{"compound": "InSbTe₂", "system": "As atom occupying a Te lattice site (5-fold site) in a sheet, 1 out of 16", "method": "r2SCAN", "remark": "doubtful: it includes the strain energy of another functional's geometry", "substitution energy [eV]": 0.48}